First-principles data

Task: estimate the DFT (PBEsol) result for MoO6W (space group P4cc) (uniaxial [001] strain of +1.5%, laterally clamped).
Answer: strain energy 1.036 meV per atom and tension-positive uniaxial stress 1.963 GPa

Task: estimate the rigid-ion Morse (force field) result for ilmenite-type MnO3Ti (-4.5% (0001) biaxial strain).
Answer: strain energy 55.84 meV per atom and average in-plane stress (σxx + σyy)/2 (tensile > 0) -18.75 GPa

Q: What does PET-OMat-S+D3(BJ) (machine-learned potential) give for Sb2Se2Te (space group R3m) (+1% biaxial strain in the (0001) plane)?
A: The strain energy is 1.067 meV per atom and the average in-plane stress (σxx + σyy)/2 (tensile > 0) is 0.577 GPa.

Task: estimate the revPBE result for LiNaNbO6Ta (space group R3) (+3% (11-20) biaxial strain).
Answer: strain energy 11.18 meV per atom and average in-plane stress (σxx + σyy)/2 (tensile > 0) 4.391 GPa

Q: What does PET-OMat-S (machine-learned potential) give for Ag4AlVO6 (space group F222) (+3% uniaxial strain along [010])?
A: The strain energy is 1.563 meV per atom and the tension-positive uniaxial stress is 1.463 GPa.

Task: estimate the PET-OMat-S (machine-learned potential) result for CNNbTa (space group Pmm2) (-2% axial strain in the [010] direction).
Answer: strain energy 10.23 meV per atom and tension-positive uniaxial stress -14.71 GPa

Task: estimate the DFT (PBEsol) result for Al4GaSb5 (space group Imm2) (ε_biax = +1.5% in the (100) plane, all other strains zero).
Answer: strain energy 5.036 meV per atom and average in-plane stress (σxx + σyy)/2 (tensile > 0) 1.814 GPa

Task: estimate the DFT (PBE) result for 3R-CuLaO2 (+0.75% (0001) biaxial strain).
Answer: strain energy 1.060 meV per atom and average in-plane stress (σxx + σyy)/2 (tensile > 0) 1.198 GPa

Q: What does Tersoff (force field) give for an isolated sheet of C5Si3 (under an in-plane biaxial strain of -0.8%)?
A: The strain energy is 2.901 meV per atom and the mean normal membrane stress (tension positive) is -3.061 N/m.

Task: estimate the PW91 result for Ag2S (space group Cmcm) (-1.6% (001) biaxial strain) (remark: doubtful: it relaxed to a cell whose proportions differ from the given one's by over 8%).
Answer: strain energy 3.416 meV per atom and average in-plane stress (σxx + σyy)/2 (tensile > 0) -1.557 GPa

Q: What does rigid-ion Morse (force field) give for SnSi3O8 (space group C2) (+3% biaxial strain in the (001) plane, other dimensions held)?
A: The strain energy is 2.676 meV per atom and the average in-plane stress (σxx + σyy)/2 (tensile > 0) is 0.903 GPa.

Task: estimate the PET-OMat-S (machine-learned potential) result for Nb2W2As3P5 (space group Cm) (+2% uniaxial strain along [010]).
Answer: strain energy 4.108 meV per atom and tension-positive uniaxial stress 3.754 GPa

Q: What does GFN1-xTB (tight binding) give for 10H-CSi (space group P3m1) (+1% axial strain in the [1-100] direction)?
A: The strain energy is 1.229 meV per atom and the tension-positive uniaxial stress is 3.487 GPa.

Task: estimate the rigid-ion Morse (force field) result for Mg2O5Zn3 (space group Cm) (-2.4% (001) biaxial strain).
Answer: strain energy 5.140 meV per atom and average in-plane stress (σxx + σyy)/2 (tensile > 0) -2.954 GPa

Q: What does PET-OMat-S (machine-learned potential) give for S4SnTi (space group Pc) (+2.4% (001) biaxial strain) (remark: doubtful: it relaxed to a cell whose proportions differ from the given one's by over 8%)?
A: The strain energy is 3.186 meV per atom and the average in-plane stress (σxx + σyy)/2 (tensile > 0) is 0.739 GPa.

Task: estimate the CHGNet 0.3.0 (machine-learned potential) result for Ba2FeNbO6 (space group P4/mmm) (-1.6% (110) biaxial strain).
Answer: strain energy 4.611 meV per atom and average in-plane stress (σxx + σyy)/2 (tensile > 0) -3.411 GPa

Q: What does MACE-MPA-0 (machine-learned potential) give for SnGe2SiO8 (space group C2/m) (-1% uniaxial strain along [001])?
A: The strain energy is 0.641 meV per atom and the tension-positive uniaxial stress is -2.060 GPa.

Task: estimate the PET-MAD-S 1.6 (machine-learned potential) result for Al2Ga3InN6 (space group Cm) (+0.5% (001) biaxial strain).
Answer: strain energy 0.600 meV per atom and average in-plane stress (σxx + σyy)/2 (tensile > 0) 1.673 GPa

Task: estimate the DFT (PBEsol) result for Mo4Re (space group C2/m) (+1% (001) biaxial strain) (remark: doubtful).
Answer: strain energy 3.998 meV per atom

Task: estimate the CHGNet 0.3.0 (machine-learned potential) result for an isolated sheet of In2SSe (uniaxial strain of +1.2% parallel to the shortest primitive vector).
Answer: strain energy 0.301 meV per atom and uniaxial stress as force per unit width (positive for tension) 0.227 N/m

Q: What does MACE-MPA-0 (machine-learned potential) give for a sheet of GaSe (+0.8% biaxial strain in its plane)?
A: The strain energy is 1.110 meV per atom and the mean normal membrane stress (tension positive) is 0.693 N/m.

Task: estimate the DFT (PBEsol) result for RbMnTe2 (space group I-4m2) (+1.5% biaxial strain in the (001) plane) (remark: doubtful).
Answer: strain energy 0.975 meV per atom

Q: What does WC give for Cs2PdI6 (space group I4/mmm) (-1% biaxial strain in the (001) plane)?
A: The strain energy is 0.935 meV per atom and the average in-plane stress (σxx + σyy)/2 (tensile > 0) is -0.344 GPa.

Q: What does DFT (PBEsol) give for NaCoZr2F11 (space group C2/m) (+2% uniaxial strain along [010]) (remark: doubtful)?
A: The strain energy is 2.094 meV per atom.